{"formula": "Fe3Co", "sg": "Immm", "case": "(010) face, 4.0 Å thin film", "xc": "PBEsol", "surface energy per unit area [J/m2]": 2.72}
{"formula": "Ga2TeSe", "sg": "Cm", "xc": "PBE+D3(BJ)", "heat of formation [eV atom⁻¹]": -0.43}
{"formula": "γ-Ge3N4", "sg": "Fd-3m", "xc": "HSE06@PBE", "computed bandgap energy [eV]": 3.35}
{"formula": "fluorite-type PtSn2", "case": "neutral vacancy on the Sn sublattice (VSn), 24-atom supercell", "xc": "PBE", "mean outward displacement of first-shell atoms from the defect site [Å]": 0.093, "max. displacement of host atoms [Å]": 0.155}
{"formula": "Cd4GeSiO8", "sg": "P3m1", "case": "F substituting for O (site 3 of 4), 6.25% F", "xc": "r²SCAN", "computed width of the largest electronic gap close to EF [eV]": 1.396, "computed highest occupied to lowest unoccupied eigenvalue gap [eV]": 0.000}
{"formula": "TiO2", "sg": "P6222", "case": "(10-11) surface, 7.8 Å film", "xc": "LAK", "IP [eV]": 8.30, "observed": "TiO2 (phase not stated): ionisation energy 7.3 eV"}
{"formula": "Re2AlB2", "sg": "Cmmm", "xc": "LDA", "heat of formation [eV atom⁻¹]": -0.23}
{"formula": "AgInSn", "sg": "P3m1", "case": "(11-20) face, 6.9 Å thin film", "xc": "PBEsol", "WF [eV]": 4.11}